At the HSEsol level, cubic Zn<sub>3</sub>PdBa (Pm-3m) (pressure: 4 GPa) shows a density of states within about 0.2 eV of the Fermi energy of 0.348 states/eV per atom. According to HSE06, cubic SnCoCu<sub>2</sub> (F-43m) (using the Au<sub>2</sub>CoSn cell parameters) has a density of states within about 0.2 eV of the Fermi energy of 0.217 states/eV per atom, a spin polarization around the Fermi energy of -7.25 % and a largest atomic spin magnetic moment of 2.047 μB. At the r2SCAN level, trigonal SnAuAg<sub>2</sub> (P3m1) (using the Ag<sub>2</sub>CuSn cell parameters) shows a density of states within about 0.2 eV of the Fermi energy of 0.325 states/eV per atom. At the mBEEF level, rhombohedral ZnCuPdLa (R3m) (biaxially strained by -1.5% in the (0001) plane, cell otherwise fixed) shows a density of states within about 0.2 eV of the Fermi energy of 0.561 states/eV per atom and a mean carrier speed at the Fermi energy of 5.262 10⁵ m/s. At the HSE06 level, rhombohedral ZnAg<sub>2</sub>La<sub>4</sub>Mg (R-3m) shows a density of states within about 0.2 eV of the Fermi energy of 0.927 states/eV per atom. At the LDA level, cubic AlCu<sub>2</sub>Nb (Fm-3m) shows a density of states within about 0.2 eV of the Fermi energy of 0.707 states/eV per atom and a mean carrier speed at the Fermi energy of 3.077 10⁵ m/s. According to PBEsol, trigonal PtFe<sub>2</sub> (P-3m1) has a density of states within about 0.2 eV of the Fermi energy of 1.226 states/eV per atom, a spin polarization around the Fermi energy of -75.98 % and a largest atomic spin magnetic moment of 2.806 μB. At the r2SCAN level, rhombohedral Sn<sub>2</sub>CdCa<sub>4</sub> (R-3m) (using the Ca<sub>4</sub>ZnSn<sub>2</sub> cell parameters) shows a density of states within about 0.2 eV of the Fermi energy of 0.174 states/eV per atom. According to PBEsol, NbMo8 (I4/mmm) has a density of states within about 0.2 eV of the Fermi energy of 0.540 states/eV per atom. According to HSE06, monoclinic MoRePAs<sub>3</sub> (Cm) has a density of states within about 0.2 eV of the Fermi energy of 0.383 states/eV per atom. At the r2SCAN+SOC level, CaCu5-type LaNi5 (P6/mmm) shows a density of states within about 0.2 eV of the Fermi energy of 0.702 states/eV per atom, a largest atomic spin magnetic moment of 0.423 μB and a largest orbital moment magnitude on any atom of 0.030 μB. At the r2SCAN level, tetragonal InCu<sub>3</sub>Au<sub>4</sub> (I4/mmm) shows a density of states within about 0.2 eV of the Fermi energy of 0.327 states/eV per atom. At the r2SCAN level, monoclinic Ga<sub>4</sub>NAs<sub>3</sub> (Cm) (shear strain of +0.75% between the [010] and [100] directions) shows a density of states within about 0.2 eV of the Fermi energy of 0.029 states/eV per atom, an E<sub>strain</sub> of 0.147 meV per atom and a shearing stress of 0.321 GPa. According to SOGGA, tetragonal Sc<sub>5</sub>Sb<sub>4</sub>Te (I4/m) has a density of states within about 0.2 eV of the Fermi energy of 0.271 states/eV per atom. According to r2SCAN, tetragonal Co<sub>4</sub>CuNi<sub>2</sub>Pt (P4mm) has a density of states within about 0.2 eV of the Fermi energy of 0.676 states/eV per atom, a spin polarization around the Fermi energy of -57.93 % and a largest atomic spin magnetic moment of 2.033 μB. According to mBEEF, trigonal NiCo<sub>2</sub>Mo<sub>3</sub>Si<sub>3</sub> (P3m1) (uniaxially strained by -2% along [1-100]) has a density of states within about 0.2 eV of the Fermi energy of 0.540 states/eV per atom.